Calculated properties

Mo in Im-3m, ordered alloy formed by replacing 1 out of every 16 Mo atoms with Ge, Mo<sub>15</sub>Ge (Pm-3m), neutral cell, [100] uniaxial tension with lateral and shear stresses relaxed by GGA-PBEsol → true tensile stress at 13.8% strain 24.3 GPa, true tensile stress at 15% strain 23.4 GPa
wurtzite AlN, Hf–Si complex (HfAl–SiAl), lowest formation energy configuration for each q by r²SCAN (remark: not checked against measurements) → algebraically smallest eigenvalue of P<sub>ij</sub>, the elastic dipole tensor, in the -1 charge state with E<sub>F</sub> at the valence-band edge (positive if the crystal expands) 7.7 eV, intermediate principal value of the elastic dipole tensor (positive = expansive) for charge state -1, Fermi level at the VBM 18.6 eV, largest eigenvalue of the defect force-dipole tensor at charge -1, with the Fermi level at the valence band edge (positive when the defect expands the lattice) 22.3 eV
SiH<sub>3</sub>CH<sub>3</sub>* splitting into CH<sub>3</sub>* and SiH<sub>3</sub>* on the (111) facet of C54-TiSi<sub>2</sub>, Si-terminated, with 5.9 I per nm² preadsorbed, slab area 1.36 × 10⁻¹⁴ cm² per cell by RPBE//rev-vdW-DF2 (remark: the layer has a lower arrangement that the search missed; DFT didn't follow the whole path) → transition-state energy relative to the gas-phase reactant 2.65 eV
a-In-Zn-O (cation ratio In:Zn = 1:1), O atom (bonded to 2 In and 2 Zn at 1.85 to 2.36 Å), non-defective cell, melt-quench realization 7 by HSE06 on r2SCAN geometries (remark: such values missed their lab check; a learned potential made the glass) → ¹⁷O NMR quadrupolar coupling parameter C_Q 2.77 MHz
rock salt AlN with Mg on 6.25% of the cation sites and compensating vacancies on 2.08% of the N sites, stress-free, one quasi-random Al45Mg3N47 cell by r2SCAN+rVV10 → ECN of Al 5.8, mean interatomic distance from Al to its bonded neighbors 2.015 Å, ECN of Mg 6.0, mean interatomic distance from Mg to its bonded neighbors 2.116 Å, ECN of N 5.9, mean interatomic distance from N to its bonded neighbors 2.020 Å
the reaction SiFN(CH3)2* → SiN(CH3)2* + F* on Si-terminated ZrSi2(021) (axes c < a < b) by optB88-vdW//rev-vdW-DF2 (remark: the same calculation in rev-vdW-DF2 missed its lab check; the barrier may be too low, as DFT didn't follow the whole path) → activation energy from the adsorbed reactant 0.52 eV
amorphous indium gallium zinc oxide with an atomic ratio of In:Ga:Zn = 1:3:6, O atom (bonded to 1 Ga and 3 Zn; 2.52 Å from the defect) at an O vacancy with one H 4.2 Å away (charge -1; as H on metal; the missing O was bonded to 1 Ga and 3 Zn; the metals nearest to the vacant site are Zn at 1.4 Å, Zn at 1.4 Å, Zn at 1.6 Å, Zn at 3.4 Å and Zn at 3.4 Å) by r²SCAN (remark: not checked against measurements; a learned potential made the glass; metals trap two of the electrons, and in HSE06 such forms are almost never as stable as charge +1; without the cell's charged background, about 0.2 eV higher per unit of positive charge; with the core hole its sign may differ) → initial-state chemical shift of the O 1s binding energy from its mean in the defect-free film 0.13 eV, defect-induced initial-state shift in the O 1s binding energy of the same atom 0.10 eV
Si-Si bond scission of the silicon model cluster SiH<sub>3</sub>-SiH<sub>3</sub> by F⁻ in water, 1 further explicit water, etchant at 1 mol/L, associative path by ωB97M-V/SMD//B3LYP-D4 (remark: this method missed its lab check; no saddle was found, so a constrained structure stands in for it; with so few waters the separated reactants lie too high, so the etchant seems too reactive) → free energy of the Si–O bond-forming transition state TS3 relative to the isolated reactants at 25 °C 45.3 kJ mol⁻¹
elementary step SiHBr* + * → SiH* + Br* on Mo<sub>5</sub>Si<sub>3</sub>(110) with Si termination by harmonic transition-state theory on rev-vdW-DF2 (remark: this method missed its lab check on barriers) → log10 of the rate constant of the forward reaction in s⁻¹ at 200 °C 7.0, log10 of the rate constant of the forward reaction in s⁻¹ at 300 °C 8.0, log10 of the rate constant of the forward reaction in s⁻¹ at 400 °C 8.7, log₁₀(k_−1/s⁻¹), reverse step, per site with θ = 1 for each reacting adsorbate, T = 300 °C 3.8
bare Ru(0001), ordered monolayer of the phosphonic acid C18H39O3P (R-PO(OH)2 → RPO3H* + ½ H2, R = octadecyl), 4.54 molecules per nm², 2 per cell by optB88-vdW on rev-vdW-DF2 geometries (remark: this kind of calculation missed its lab check; such changes were mostly too negative; noisy by about 0.05 eV) → ΔΦ -2.65 eV
bare tetragonal SrTiO3(001), TiO2-ended, ordered monolayer of the carboxylic acid C9H18O2 (R-COOH → RCOO* + H*, R = octyl, H* on a surface anion), 1-molecule cell, 3.3 molecules/nm² by optB88-vdW on rev-vdW-DF2 geometries (remark: not checked against measurements) → monolayer formation energy per molecule from the uncoated substrate and the vapor (negative values favorable) -3.13 eV
BP–WSSe bilayer in AbA Ba stacking, with BP on the Se face of WSSe (S-W-Se from the bottom), bottom-up stacking notation, uppercase anions, strained into a commensurate 1×1 cell by optB86b-vdW (remark: not checked against measurements; sensitive to the choice of valence shells) → perpendicular distance between facing atomic planes of neighbouring layers 3.546 Å
bare (100)-oriented germanium surface with asymmetric dimers in a primitive (2×2) pattern, N atom (bonded to 2 C and Ti, and to Ge of the surface; one of 2 alike) of intact adsorbed Ti(NMe2)4, coverage = 0.78/nm2 by PBEsol ΔSCF on r2SCAN+rVV10 geometries (remark: its lab check passed, but had no case like this) → BE(N 1s) relative to E<sub>vac</sub> of the surface prior to adsorption (single-line experimental calibration) 403.71 eV
SiO<sub>2</sub>/4H-SiC (polar faces), C atom (bonded to 1 H at 1.09 Å, 1 C at 1.70 Å and 2 Si at 1.86 to 1.87 Å; 3.8 Å from the defect's centre; 0.1 Å into the amorphous SiO2 from the interface at the Si face (0001) of 4H-SiC) at an O vacancy (charge +2; 2.7 Å into the amorphous SiO2 from the interface at the Si face (0001) of 4H-SiC) in a stack by PBEsol ΔSCF on HSE06 geometries (remark: atoms' shifts narrowly missed their lab check; one small model of the interface; a final state kept from drawing electrons into an empty level; includes this model's interface dipole) → final-state term of ΔBE(C 1s) vs. avg. BE inside defect-free 4H-SiC -0.14 eV
hydroxylated α-cristobalite SiO<sub>2</sub>(101) (single silanols, 4.9 OH/nm²), band of the Si-O stretch of O bonded to Hf and Si (mixed with the Hf-O stretch of O bonded to Hf and Si; one mode per cell) at the reacting site after the step O-HfBr3* + H2S → O-HfBr2(SH)* + HBr (earlier: HfBr4 binds at O-H and loses Br as HBr), computational cell 1.6 nm² in area by r2SCAN+rVV10 (remark: the product may have lower forms) → average length of the bonds undergoing the stretching vibration 1.618 Å, bond-parallel Cartesian force constant k<sub>∥</sub> between the two bonded atoms 23.5 eV/Å², relative weight of the specified vibration in the band 52 %
WSi2 in I4/mmm, Si on W's site by r2SCAN + dilute-defect thermodynamics with r2SCAN vibrations (remark: not checked against measurements; may not be converged with the cell's size) → log10 of the equilibrium defect site fraction (per lattice site) at 400 °C, on-stoichiometry -28.0, log10 of the equilibrium defect site fraction (per lattice site) at 400 °C, 0.2 at.% Si excess -9.6, log10 of the equilibrium defect site fraction (per lattice site) at 400 °C, 0.2 at.% W excess -60.0
cubic GaAl<sub>3</sub>P<sub>4</sub> in P-43m, Sn replacing Al (SnAl), ordered phase of the alloy by HSE (remark: this method missed its lab check) → most positive stable charge 1 e, lowest thermodynamically stable charge state 0.00 e
sapphire (Al<sub>2</sub>O<sub>3</sub>), C replacing O (CO), net magnetization 2 μB (q = 0), 1 μB (q = -1) by HSE (remark: such barriers missed their lab check, and real ones can be far lower) → classical electron capture barrier at charge 0 from the configuration coordinate diagram 1.50 eV, nonradiative electron capture barrier in the Marcus approximation, charge state 0 before capture 1.51 eV, Marcus hole-capture barrier, q = -1 0.93 eV
rhombohedral Pb<sub>2</sub>ZrTiO<sub>6</sub> in R3m, Bi replacing Ti (BiTi), Δμ<sub>i</sub> = 0 for all elements, relative to the elemental phases by rev-vdW-DF2 with HSE06 band edges (remark: not checked against measurements) → energy of defect formation with the Fermi level at the gap centre 7.00 eV, most stable charge state with the Fermi level at midgap -1 e
a-In-Zn-O (cation ratio In:Zn = 1:5), Zn atom (bonded to 3 O and 1 H; to 3 O without the defect; 1.72 Å from the defect) at two interstitial H from a split H2 (charge 0; as one H on metal and a hydroxyl; the metals nearest to either H are Zn at 1.7 Å, Zn at 1.7 Å, Zn at 2.3 Å, Zn at 2.4 Å and Zn at 2.6 Å) by r²SCAN (remark: not checked against measurements; a learned potential made the glass; with the core hole its sign may differ) → initial-state chemical shift of the Zn 1s binding energy from its mean in the defect-free film 0.24 eV, defect-induced initial-state shift in the Zn 1s binding energy of the same atom -0.41 eV
N at the O site near the Al<sub>0.25</sub>Ga<sub>0.75</sub>N(0001) interface with Al<sub>2</sub>O<sub>3</sub> on top, 2.9 Å inside the a-Al<sub>2</sub>O<sub>3</sub> layer, measured from interface 2 with the N-face (000-1) of Al<sub>0.25</sub>Ga<sub>0.75</sub>N, site bonded to 3 Al atoms by r²SCAN (remark: one site in one model; its depth differs with its charge; the same calculation in HSE06 missed its lab check) → effective correlation energy U for defect charge q = 0 1.76 eV
O-precovered W(110) (θ_O = 0.5 ML, 2×1, threefold hollows) after F adsorption to a coverage of 21.2 nm⁻², reaction 1/2 F2(g) → F(surface), periodic surface cell, 1.13 nm² in area by r2SCAN+rVV10 (remark: this method missed its lab check; a rebuilt layer, which a real surface needn't reach) → average ΔE of reaction over the coverage range from zero to the present coverage -3.47 eV, ΔE<sub>r</sub> averaged over the coverage interval starting at 14.1 nm⁻² and ending at this coverage -3.16 eV
single-layer WSe<sub>2</sub>, one impact of a neutral 25 eV Ar atom, at normal incidence, trajectory 0.51 Å from the outermost Se and 1.48 Å from W lying 1.7 Å below the top, 0 K substrate, depths referenced to the uppermost host atom, positive downward, negative above it by r2SCAN molecular dynamics (remark: one trajectory, not a mean) → potential energy change at 1.2 fs -0.01 eV, potential energy change at 7.1 fs 0.08 eV, potential energy change at 13 fs 0.95 eV, potential energy change at 19.3 fs 5.70 eV, potential energy change at 27.1 fs 15.85 eV, potential energy change at 28.8 fs 14.78 eV
a-In-Ga-O (cation ratio In:Ga = 1:2), O atom (neighbours In at 1.99 Å (which has 4 O), In at 2.02 Å (5 O), Ga at 2.05 Å (5 O); 2.85 Å from the defect) at an O vacancy (charge +2; the missing O was bonded to 1 In and 2 Ga; nearest metals Ga at 2.4 Å, In at 2.5 Å, Ga at 2.5 Å, In at 3.1 Å and Ga at 3.6 Å), broadened by 1 eV, energy scale aligned to the experimental peak of ZnO by r2SCAN with half a core hole (remark: such values missed their lab check; a learned potential made the glass; includes a lasting rearrangement of the glass) → X-ray absorption onset E<sub>onset</sub> at the O K edge (0.25 Mb criterion) 530.62 eV, absorption-weighted mean photon energy ⟨E⟩ at the O K edge from 528 to 548 eV 538.90 eV, energy of the 1st of 4 peaks in the oxygen K-edge X-ray absorption spectrum 533.2 eV, energy position of oxygen K-edge XANES peak 2 of 4 538.2 eV, oxygen K-edge NEXAFS peak position (3rd peak out of 4) 540.3 eV, energy position of peak 4 of 4 in the O K-edge X-ray absorption near-edge structure 543.0 eV
monoclinic ZrO2 in P21/c, Ge on Zr's site next to Nb on Zr's site, charge 0, spin 1/2, about C1 symmetry, nucleus: Ge with 3 O at 1.84 to 1.86 Å, part of the defect and with the most spin by HSE (remark: this charge is never the stable one) → ⁷³Ge quadrupolar coupling constant 30.7 MHz, nuclear quadrupole coupling asymmetry η 0.50, spin-up minus spin-down electron count in the atom's Voronoi cell 0.485 electrons, spin-up minus spin-down s occupation in the atom's PAW sphere 0.293 electrons, p contribution to the site's PAW-sphere spin magnetisation 0.141 electrons, integrated d spin density inside the atomic PAW sphere -0.001 electrons
amorphous In-Ga-Zn oxide (In:Ga:Zn = 1:4:1), Zn atom (with a share of the trapped electrons; neighbours O at 1.96 and 2.06 Å; H at 2.23 Å; nearest metal Ga at 2.41 Å; 1.56 Å from the defect) at an O vacancy holding one H (charge -1; as H on metal; the missing O was bonded to 2 Ga and 1 Zn; nearest metals Zn at 1.6 Å, Ga at 1.7 Å, Ga at 1.9 Å, Ga at 3.2 Å and Ga at 3.2 Å) by r2SCAN ΔSCF (remark: not checked against measurements; a learned potential made the glass; metals trap two of the electrons, and in HSE06 such forms are almost never as stable as charge +1; without the cell's charged background, about 0.2 eV higher per unit of positive charge) → Zn 2p core-level binding energy shift relative to the Zn average in the defect-free film 0.40 eV
diamond cubic Si in Fd-3m, Al–Ni complex (Al<sub>Si</sub>–Ni<sub>i</sub>), net charge -1 e by r²SCAN (remark: such values missed their lab check; one k-point can split like atoms by about 0.3 eV; the frozen core may make Si's shifts 10 to 20% too large) → initial-state Si 2p core-level binding-energy shift relative to the perfect crystal, averaged over 2 atoms 2.1 Å from the defect center -0.68 eV, initial-state Si 2p core-level binding energy shift relative to the pristine crystal for an atom 2.7 Å from the defect center -0.80 eV, initial-state Si 2p core-level binding-energy shift relative to the perfect crystal, averaged over 2 atoms 3.0 Å from the defect center -0.29 eV, initial-state Si 2p core-level binding energy shift relative to the pristine crystal for an atom 3.4 Å from the defect center -0.28 eV, initial-state ΔE<sub>B</sub>(Si 2p), defective minus perfect crystal, for a single atom 3.5 Å from the defect centre (lower signed value of 2 site types there) -0.74 eV, initial-state Si 2p core-level binding energy shift relative to the pristine crystal for an atom 3.5 Å from the defect center (higher value of 2 inequivalent site types at that distance) -0.25 eV
cubic MgO in Fm-3m, B–Ga complex (BMg–GaMg), lowest formation energy configuration for each q by r²SCAN (remark: not checked against measurements) → algebraically smallest eigenvalue of P<sub>ij</sub>, the elastic dipole tensor, in the +2 charge state with E<sub>F</sub> at the valence-band edge (positive if the crystal expands) -0.1 eV, intermediate principal value of the elastic dipole tensor (positive = expansive) for charge state +2, Fermi level at the VBM 1.7 eV, largest eigenvalue of the defect force-dipole tensor at charge +2, with the Fermi level at the valence band edge (positive when the defect expands the lattice) 7.6 eV
rhombohedral perovskite LaAlO<sub>3</sub>, Co replacing Al (CoAl), lowest formation energy configuration for each q by HSE (remark: a doubtful electronic state; not checked against measurements) → transition level ε(1+/0) measured from the VBM 0.97 eV
hydroxylated m-HfO<sub>2</sub>(-111) with terminal and bridging OH coverages of 2.3 and 2.3 nm⁻², surface Hf atom (bonded to 6 O, and to Cl of the adsorbate; 1.8 Å below the adsorbate-free surface's top heavy atom) beside intact adsorbed SiMe2Cl2, coverage = 0.76/nm2 by r2SCAN ΔSCF on r2SCAN+rVV10 geometries (remark: its lab check passed, but had no case like this; partly dissociated, with a bond stretched by over 18%; at best metastable, as a reacted form is lower; less sure for a transition metal in a compound) → XPS chemical shift of Hf 4f7/2 from the substrate component 0.09 eV, Hf 4f7/2 initial-state shift vs. the substrate line 0.07 eV, ΔBE_final(Hf 4f7/2) vs. substrate peak 0.02 eV
hexagonal La<sub>2</sub>O<sub>3</sub> with a bare (0001) surface, O atom (bonded to H and C, and to 2 La of the surface) of intact adsorbed HCOOH, coverage = 0.83/nm2 by r2SCAN ΔSCF on r2SCAN+rVV10 geometries (remark: its lab check passed, but had no case like this; the substrate's O line converged slowly; at best metastable, as a reacted form is lower; a bond of the surface opens; a little less sure, as it converged slowly) → XPS chemical shift of O 1s from the substrate component 3.86 eV, ΔBE_final(O 1s) vs. substrate peak 1.50 eV
Si-O bond breaking by F⁻(aq) in SiO<sub>2</sub> modeled as a Si(OH)<sub>2</sub>F-OSi(OH)<sub>3</sub> cluster, associative pathway, 6 additional explicit waters, etchant concentration 1 mol/L by B3LYP-D4/C-PCM (remark: this method missed its lab check) → Gibbs energy change at 25 °C on going from the structure at the foot of the ωB97M-V barrier to the one at its top 60.5 kJ mol⁻¹